Computed values

r2SCAN gives MgZn$_{2}$S$_{3}$ (No. 164) a computed VBM–CBM gap of 1.09 eV.
PET-MAD-S 1.6 (machine-learned potential) gives CaSc$_{2}$In$_{3}$ (No. 123) an elastic constant C$_{44}$ of 43.40 GPa and a Poisson's ratio from the Hill-averaged bulk and shear moduli of 0.318.
HSE06 gives BaSr2ZrSn2O9 (P3m1) a formation enthalpy of -2.64 eV/atom.
r2SCAN gives MgIn$_{2}$SnAs$_{4}$ (No. 121) (under biaxial strain of +0.5% in the (001) plane) a V/N of 28.2 A^3/atom.